crystal & symmetry & system & functional & result \\
\hline
NaBi$_{2}$TaO$_{6}$ & #146 & - & DFT-HSE06 & calculated widest gap near the Fermi level 4.311 eV; calculated gap between filled and empty levels 4.311 eV \\
Au$_{2}$Zn$_{2}$In & #139 & $\mathrm{Ge_{In}}$, 1 in 5 & DFT-r2SCAN & lattice constant a 3.721 Å; lattice constant c 13.15 Å; mean distance from the doped site to its 8 nearest neighbours 2.948 Å; change in volume per atom -0.908 % \\